DFT results

trigonal Y3As2Bi [P-3m1] / PBEsol / DOS within ~0.2 eV of EF 0.240 states/eV per atom
tetragonal MoWHfTa [P4mm], constrained to the TaNbWMo lattice / r²SCAN+SOC / DOS within ~0.2 eV of EF 1.100 states/eV per atom / average Fermi velocity 4.943 10⁵ m/s
orthorhombic PdPt [Pmmn] / PBEsol / DOS within ~0.2 eV of EF 1.926 states/eV per atom / average Fermi velocity 2.725 10⁵ m/s / shear modulus (VRH average) 64.42 GPa / Young's modulus (Voigt–Reuss–Hill average) 177.8 GPa / Poisson's ratio from the Hill-averaged bulk and shear moduli 0.380 / vL (polycrystal) 4.431 km s⁻¹
tetragonal IrRuSc2 [P4/mmm] / r2SCAN (remark: doubtful) / DOS within ~0.2 eV of EF 0.431 states/eV per atom / average Fermi velocity 6.556 10⁵ m/s
orthorhombic Al5PtMoNb [Pmm2] / PBEsol / DOS within ~0.2 eV of EF 0.430 states/eV per atom / shear modulus (VRH average) 89.77 GPa / Young's modulus (Voigt–Reuss–Hill average) 226.1 GPa / Poisson's ratio from the Hill-averaged bulk and shear moduli 0.259 / vL (polycrystal) 6.239 km s⁻¹ / polycrystalline transverse sound velocity 3.556 km s⁻¹
trigonal InB3P3As [P3m1] / SCAN+rVV10 / DOS within ~0.2 eV of EF 0.176 states/eV per atom
Ba2CaNbO6 [C2/m] / r²SCAN-L / DOS within ~0.2 eV of EF 0.958 states/eV per atom
trigonal TiVSiC3 [P3m1], pressure: 6 GPa / r2SCAN / DOS within ~0.2 eV of EF 0.390 states/eV per atom
Mo5PtAl2 [P-4m2] / r2SCAN / DOS within ~0.2 eV of EF 0.699 states/eV per atom
hexagonal V2CuAgO4 [P-6m2] / AM05+SOC / DOS within ~0.2 eV of EF 0.590 states/eV per atom / highest spin moment of any atom 0.275 Bohr magnetons / maximum absolute local orbital moment 0.004 Bohr magnetons
orthorhombic Sn4Rh4CaSr [Cmmm], ε_[001] = +3%, uniaxial / HSE12s / DOS within ~0.2 eV of EF 0.344 states/eV per atom / energy relative to the unstrained structure 7.629 meV per atom / σ_uniaxial (tensile > 0) 3.362 GPa
hexagonal RhAu [P-6m2], constrained to the IrRh lattice / HISS / DOS within ~0.2 eV of EF 0.414 states/eV per atom / spin polarization near the Fermi level -55.77 % / highest spin moment of any atom 1.311 Bohr magnetons
tetragonal Ag2SiSn [P4/mmm], constrained to the Ag2GaSn lattice / SCAN+rVV10 / DOS within ~0.2 eV of EF 0.333 states/eV per atom
rhombohedral VSe2 [R3m] / LDA / DOS within ~0.2 eV of EF 0.935 states/eV per atom / average Fermi velocity 2.185 10⁵ m/s / spin polarization near the Fermi level -7.64 % / highest spin moment of any atom 0.244 Bohr magnetons
Au2ZnSnS3Te [Cm], on the lattice of Au2CdSnS3Te / PBEsol / DOS within ~0.2 eV of EF 0.273 states/eV per atom
HfPdAgSi2 [I-4m2], on the lattice of HfPdCuSi2 / r2SCAN / DOS within ~0.2 eV of EF 0.261 states/eV per atom / direction-averaged Drude plasma frequency 4.725 eV / ħω_p,ab 4.592 eV / ħω_p,c 4.982 eV / orientationally averaged ρλ figure of merit 15.08 10⁻¹⁶ Ω m² / ρλ perpendicular to the c-axis 16.06 10⁻¹⁶ Ω m²